According to PET-OMat-S (machine-learned potential), ZnAuSb [P63mc] (-3% biaxial strain parallel to (0001)) has a strain energy of 16.98 meV per atom and a mean in-plane stress σ_∥ (positive = tensile) of -3.577 GPa.